Simulation summary

[rev-vdW-DF2] Al(N(CH₃)₂)3* → Al(N(CH₃)₂)2* + N(CH₃)₂* on the Al/Ir-terminated IrAl(110) surface (remark: this method puts whole depositions too far uphill): ΔE_rxn (species adsorbed separately) = -0.18 eV
[DFT (PBEsol)] H-terminated Ge(100)-(2×1) (one H per dimer atom), band of the bend of GeH bonded to three Ge (8 modes per cell) at the reacting site after the step Ge-H* + Hf(NEtMe)4 → Ge-Hf(NEtMe)3* + HNEtMe, 1.3 nm² per periodic cell (remark: not checked against measurements; the product may have lower forms; rough, from few k-points): infrared intensity per cell, sum of the two in-plane polarizations = 4300 km/mol
[r2SCAN ΔSCF] indium(III) phosphide, Sn dopant on an In site, charge +1, atom: In with 4 P at 2.55 to 2.60 Å, 4.2 Å from the defect (remark: such values missed their lab check, which had only other elements; one k-point can split like atoms by about 0.3 eV): In 3d core-electron binding energy shift (ΔCEBE) relative to the pristine lattice = 0.28 eV, initial-state term of ΔEB(In 3d) (defective minus perfect crystal) = 0.29 eV, final-state contribution to the In 3d core-level shift relative to the perfect crystal = -0.01 eV
[PBEsol on HSE06 geometries] α-quartz SiO2 [P3221], C on O's site next to Sn on Si's site, charge +1, spin 1/2, about C1 symmetry, nucleus: Si with 4 O at 1.60 to 1.68 Å, 2.87 Å from the atom with the most spin (remark: this charge is never the stable one): N↑ − N↓ in the atom's Voronoi cell = 0.013 electrons
[harmonic transition-state theory on optB88-vdW//rev-vdW-DF2] the reaction CH3CH2CH2* → CH3CHCH2* + H* on Mo(111) (remark: the same calculation in rev-vdW-DF2 missed its lab check on barriers): log10 kf(200 °C) in s⁻¹ = 9.2, log10 kf(300 °C) in s⁻¹ = 9.9, log10 kf(400 °C) in s⁻¹ = 10.4, log10(k_rev/s⁻¹) at 300 °C, per site at unit coverages = 6.0
[PBEsol + Boltzmann transport with a constant mean free path] MnP-type zirconium monotelluride, r2SCAN-relaxed structure, b < c < a (remark: not checked against measurements): [ρ(B) − ρ(0)]/ρ(0) (orbital, B ⊥ J, mean of three axes, Bλ = 100 T nm) = 2.3 %, [ρ(B) − ρ(0)]/ρ(0) (orbital, B ⊥ J, mean of three axes, Bλ = 1000 T nm) = 74 %, orbital Δρ/ρ (B ∥ I, three-axis average, Bℓ = 100 T nm) = 1.1 %, orbital Δρ/ρ (B ∥ I, three-axis average, Bℓ = 1000 T nm) = 27 %
[RPBE on r2SCAN+rVV10 geometries] shorted metal-ferroelectric-metal structure of Pca2_1 Hf₀.₅Zr₀.₅O₂(001) with Ti-terminated TiN(111) as top and bottom electrodes, 8 cation planes thick, ordered alloy, rock-salt TiN strained to fit the film, abrupt single-domain model, polarization counted from cubic fluorite, with 1/2 N added for each outermost cation at its top interface (remark: not checked against measurements; a band edge is near the Fermi level in r2SCAN+rVV10, so carriers may spill into the film): difference in electron barrier height averaged over both contacts (upward minus downward polarisation) = -0.22 eV
[HSE06 on r2SCAN geometries] amorphous In-Ga oxide (In:Ga = 2:1), O atom (bonded to 1 In and 2 Ga; to 2 In and 2 Ga without the defect; 3.09 Å from the defect) at interstitial H (charge +1; as a hydroxyl; nearest metals Ga at 2.5 Å, Ga at 2.6 Å, Ga at 2.6 Å, In at 2.8 Å and In at 2.9 Å) (remark: such values missed their lab check; a learned potential made the glass; the sign means little, as η is near 1): ¹⁷O quadrupole coupling C_Q (eQV_zz/h) = 3.55 MHz
[transition-state theory on r2SCAN+rVV10 with PBEsol's prefactor] a single Co adatom on Rh(111) (remark: this method missed its lab check on barriers; the slab's magnetism may be an artefact): site-to-site jump frequency per path along the easiest direction at 25 °C = 2.1e+10 s⁻¹, site-to-site jump frequency per path along the easiest direction at 100 °C = 5.8e+10 s⁻¹
[HSE06-D3(BJ)//r2SCAN+rVV10] Si(001)-(2×1) with SB steps having rebonded edges and H passivation away from the reaction site, reaction GeH4(g) → GeH3* + H* (dissociative adsorption) at the two atoms of the upper terrace's last dimer (bare Si and bare Si), in-plane supercell area 4.73 nm² (remark: r2SCAN+rVV10 missed its lab check on barriers): barrier height referenced to the adsorbed state = 0.24 eV, energy of the transition state above the separated reactants = -0.06 eV, reverse barrier height Eb,rev = 2.41 eV, overall energy barrier (largest rise from any state to a later one) = 0.24 eV
[DFT-LDA] yttrium- and scandium-doped Pca2_1 HfO₂ with the two dopants on 3.12% and 3.12% of the cation sites respectively and 1.56% of the O sites vacant for charge compensation, stress-free, single Hf₃₀YScO₆₃ special quasirandom structure, collective polarization reversal through the nonpolar tetragonal intermediate (remark: not checked against measurements): polarization reversal barrier = 58.8 meV per formula unit, relative energy of the reversed state (initial state = 0, dopants not redistributed) = 9.2 meV per formula unit, Ps = ΔP/2 along the c axis = 52.6 μC/cm2
[PBE0-D3(BJ)/SMD//B3LYP-D4] combined attack of HF and H₃O⁺ on a SiF₃-OSi(OH)F₂ cluster representing SiO₂ with Si–O bond rupture in aqueous medium, 3 extra explicit H2O, [preassociated etchant] = 1 M, associative mechanism (remark: this method missed its lab check; in ωB97M-V/SMD it lies below a neighboring minimum, so is no barrier from that side): Gibbs free energy of TS3 (H transfer) relative to the separated reactants at 25 °C = 34.7 kJ mol⁻¹, relative Gibbs energy of TS4 (Si-O bond breaking, 25 °C, separated reactants set to zero) = 42.5 kJ mol⁻¹
[DFT (PBEsol)] TiO₂ in the anatase structure with Ti-site substitution of 1 Hf per 8 f.u., (001) film at +2% biaxial strain, space group P2, the ideal anatase cell's axes a ≤ b, single domain at 0 K and fixed strain (remark: the same calculation in r2SCAN+rVV10 missed its lab check; the cell is polar, so this may be a frozen ferroelectric's response): minimum eigenvalue of the total (electronic + ionic) dielectric tensor = 29.7, intermediate principal component of the diagonalized static dielectric tensor = 88.6, maximum principal static relative permittivity = 108
[harmonic transition-state theory on optB88-vdW//rev-vdW-DF2] reaction AlCpCl2* → AlCpCl* + Cl* on Al/Rh-terminated RhAl(110) (remark: the same calculation in rev-vdW-DF2 missed its lab check on barriers): log10 kf(200 °C) in s⁻¹ = 9.6, log10 kf(300 °C) in s⁻¹ = 10.1, log10 kf(400 °C) in s⁻¹ = 10.4, log10(k_rev/s⁻¹) at 300 °C, per site at unit coverages = 9.7, log10 of the reactive sticking probability at 300 °C = 0.0
[ωB97M-V//ωB97X-D3(BJ)] MoOF₄···H pre-reaction complex for gas-phase abstraction leading to MoOF₃ + HF, doublet state (remark: not checked against measurements): enthalpy at 298 K with respect to the infinitely separated reactants = 0.8 kJ mol⁻¹
[LAK on r2SCAN geometries] amorphous In-Ga-Zn oxide (In:Ga:Zn = 2:1:2), hydroxyl's H at interstitial H (charge -1; with two electrons trapped on metals) (remark: such values missed their lab check, which had only other elements; a learned potential made the glass; most sites may ionize in a larger cell; some sites aren't minima in HSE06; most sites include a lasting rearrangement of the glass; most sites are probably less stable than at charge +1): average absolute value of C_Q(²H) across the 3 O–H sites whose O has 1 In and 2 Zn bonded neighbors = 0.238 MHz
[RPBE//rev-vdW-DF2] dissociation of adsorbed CH₃C(N)NC(CH₂)CH₂O into adsorbed CH₃C(N)NC(CH₂)CHO and H on Cu(111) (remark: not checked against measurements): ΔE_rxn (species adsorbed separately) = 0.50 eV
[rev-vdW-DF2] I in place of one Mo atom 4.1 Å below the Si-terminated Mo3Si(110) surface: vertical position of I above the clean surface's outermost atoms = -4.06 Å, Δr(I) relative to the lattice site = 0.38 Å, distance between I and the closest Mo atom = 2.53 Å, distance between I and the closest Si atom = 2.72 Å, atoms-in-molecules (AIM) charge of iodine = -0.38 e, maximum host-atom displacement Δr_max = 0.36 Å
[rev-vdW-DF2//r2SCAN+rVV10] atomic Cl adsorbed on fluorinated bixbyite In2O3(111), with 3.4 bridging F per nm², 0.56 adsorbates per nm² (remark: not checked against measurements; the gap nearly closes, so it's sensitive to the cell and method): E_ads (negative for stable adsorption) = -1.38 eV, adsorption energy with respect to 1/2 Cl₂(g) = 0.04 eV
[r2SCAN+rVV10] polar orthorhombic (Pca21) HfO2 with Al on 6.25% of the cation sites and compensating vacancies on 1.56% of the O sites, (111) film at -1% biaxial strain, one quasi-random Hf30Al2O63 cell: average dynamical charge of Al, Born (transverse) = 3.35 e, average dynamical charge of Hf, Born (transverse) = 5.16 e, average dynamical charge of O, Born (transverse) = -2.56 e
[HSE06 hybrid DFT] 4H-carborundum, Ba dopant on a C site, Wyckoff position 2b, coordinated by 4 Si at an average distance of 1.88 Å, chemical potentials referenced to the elemental phases (Δμi = 0) (remark: an unsure finite-size correction; not checked against measurements): formation energy E_f of the defect with charge +5 for a Fermi level at the top of the valence band = 7.28 eV
[scalar-relativistic r2SCAN] free pair of neutral silicon and chlorine atoms, pair energy minus the sum of the isolated-atom energies, lowest state found (remark: not checked against measurements): two-body interaction energy at 0.4 Å separation = 1150.0 eV, two-body interaction energy at 0.45 Å separation = 835.3 eV, two-body interaction energy at 0.5 Å separation = 617.0 eV, two-body interaction energy at 0.6 Å separation = 358.3 eV, two-body interaction energy at 0.7 Å separation = 224.4 eV, two-body interaction energy at 0.8 Å separation = 148.9 eV
[rev-vdW-DF2] CHC adlayer on the Si-terminated NiSi₂ (111) facet, slab cell with a surface area of 1.15 nm² (remark: the surface itself rearranges; at best metastable in rev-vdW-DF2; may be far too high, as forms that rebuild the surface were set aside): Φ at 13.9 adsorbates per nm² = 3.19 eV, mean Bader charge per adsorbate at 13.9 per nm² = -1.44 e
[TASK on r2SCAN+rVV10 geometries] 2H-WS₂ (space group P63/mmc) with Br replacing 1% of the S atoms (3.7×10²⁰ cm⁻³), neutral dopants periodically arranged in the layered bulk, cell fixed to the undoped r2SCAN+rVV10 one, spin-orbit interaction omitted (remark: not checked against measurements; its carriers are neither clearly free nor bound): computed mean energy of the majority-spin in-gap impurity band above the valence band maximum = 1.29 eV, computed in-gap impurity band minimum above the VBM (majority spin) = 1.23 eV, computed top of the majority-spin in-gap impurity band relative to the VBM = 1.34 eV, electron filling of the in-gap majority-spin dopant band = 47 %, Br character of the majority-spin in-gap impurity band = 8 %, contribution from the neighbours of Br to the impurity band in the band gap (majority spin) = 49 %